We ran DFT-HSE06 on a neutral vacancy on the La sublattice (V_La) (site 2 of 2) in lanthanum aluminum germanide [No. 194] (48-atom supercell) and found that its density of electronic states g(E) within roughly 0.4 eV on either side of the Fermi level is 0.222 states/eV per atom.

When a (100)-oriented Mg5In2Ga surface [No. 139] (film thickness 11.1 Å) is calculated with DFT-HSE06 (remark: doubtful), the density of electronic states g(E) within roughly 0.2 eV on either side of the Fermi level is 0.375 states/eV per atom.

When a (110)-oriented YScAgCu surface [No. 99] (film thickness 4.8 Å) is calculated with DFT-PBEsol, the density of electronic states g(E) within roughly 0.2 eV on either side of the Fermi level is 1.130 states/eV per atom.

We ran DFT-r2SCAN on Sr replacing vanadium (Sr_V) in CsCl-type VRu (sublattice concentration 1/16) and found that its substitution energy is 3.57 eV.

We ran optB86b-vdW on S substituting for Br in KHBr2 [I4/mcm] (1 in 16) and found that its M_tot per cell is 1 μB and its largest atomic spin magnetic moment is 0.451 μB.

When Au replacing Pt (Au_Pt) (site 2 of 2) in RhPt4Pd7 [No. 164] (with 8.33% gold) is calculated with DFT-PBEsol, the density of electronic states g(E) within roughly 0.4 eV on either side of the Fermi level is 1.641 states/eV per atom.

When Cl substituting for O (site 2 of 2) in 6H-BaFeO3 [P63/mmc] (1 in 18) is calculated with DFT-HSE06 (remark: doubtful: the cells may differ in a second way, such as a distortion that only some of them made, so their differences needn't come from the stated change), the density of electronic states g(E) within roughly 0.4 eV on either side of the Fermi level is 0.000 states/eV per atom, the M_tot per cell is 19 μB and the largest atomic spin magnetic moment is 3.992 μB.

We ran DFT-r2SCAN on the (110) surface of MgCd2Te3 [Cmc21] (9.0 Å film) and found that its surface energy σ is 0.28 J/m^2.

When a (110)-oriented Co2PdAl3 surface [No. 123] (film thickness 4.0 Å) is calculated with DFT-HSE06 (remark: doubtful: it includes the strain energy of another functional's geometry), the surface energy σ is 1.41 J/m^2.

We ran DFT-PBEsol on a (11-20)-oriented BaNi3 surface [No. 166] (film thickness 12.2 Å) and found that its surface energy σ is 1.33 J/m^2.

We ran DFT-HSE06 on Ca4GeTe5 [No. 79] and found that its median photon energy hν for optical transitions is 4.739 eV.

When Rh replacing Fe (Rh_Fe) in CuAl2-type iron digermanide (sublattice concentration 1/8) is calculated with DFT-PBEsol, the a-axis length is 5.818 angstrom, the length of lattice vector c is 4.951 angstrom, the average distance from the impurity site to the 10 nearest atoms is 2.564 angstrom and the change in cell volume per atom is 1.874 %.

When a neutral Al-on-Sn antisite (site 3 of 4) in ZrMn6AlSn5 [P-6m2] (39-atom cell) is calculated with DFT (LDA), the density of electronic states g(E) within roughly 0.4 eV on either side of the Fermi level is 0.788 states/eV per atom, the spin polarization near the Fermi level is 17.82 % and the largest atomic spin magnetic moment is 2.039 μB.

When SrMg5In2 [No. 71] is calculated with mBEEF, the density of electronic states g(E) within roughly 0.4 eV on either side of the Fermi level is 0.368 states/eV per atom.

When a (001)-oriented Fe5Co6Al surface [No. 71] (film thickness 6.0 Å) is calculated with PBEsol+DMFT, the maximum PM-phase persistent d-shell moment is 2.585 μB and the maximum instantaneous local moment of a d shell is 2.787 μB.

When Ga4Si2TeSe [No. 82] is calculated with DFT-PBEsol, the polycrystalline longitudinal sound velocity is 4.734 km s⁻¹, the polycrystalline shear wave velocity is 2.652 km s⁻¹ and the Θ_D (elastic) is 302.4 K.

When a (10-10)-oriented V2Fe3Si surface [No. 194] (film thickness 8.0 Å) is calculated with MACE-MPA-0 (machine-learned potential), the surface energy σ is 2.73 J/m^2.

We ran DFT-r2SCAN on a neutral vacancy on the Ag sublattice (V_Ag) (next to 3 Ag, 1 Se and 3 Te) in ordered Ag2Se0.25Te0.75 [No. 1] (24-atom supercell) and found that its average outward displacement of the defect's nearest neighbors is -0.148 angstrom and its maximum atomic displacement in the host lattice is 1.913 angstrom.

When Ge replacing B (Ge_B) (site 2 of 2) in NiB4O7 [No. 63] (with 12.5% germanium) is calculated with DFT-r2SCAN, the calculated largest energy gap near the Fermi level is 1.415 eV and the calculated energy gap between occupied and unoccupied states is 0.000 eV.

When a neutral K interstitial in K2SnTeO6 [R3] (40-atom cell, from the pure elements) is calculated with rSCAN (remark: doubtful: it includes the strain energy of another functional's geometry), the defect formation enthalpy ΔH_f is 0.04 eV.

When Cd substituting for Ga in NiGaF6 [R-3] (1 in 4) is calculated with DFT-PBEsol, the a-axis length is 4.893 angstrom, the length of lattice vector c is 13.25 angstrom, the average distance from the impurity site to the 6 nearest atoms is 2.162 angstrom and the change in cell volume per atom is 2.337 %.

When a (11-20)-oriented KNaCu2Te2 surface [No. 164] (film thickness 8.8 Å) is calculated with DFT-PBEsol, the E_vac − E_CBM is 2.69 eV.

When Ti4PbSiN2 [No. 10] is calculated with MACE-MPA-0 (machine-learned potential), the atomic volume is 13.9 Å³/atom.

When Y3Sc2 [No. 15] is calculated with PET-MAD-S 1.6 (machine-learned potential), the lowest zone-center optical phonon frequency (negative if imaginary) is 73.37 cm^-1.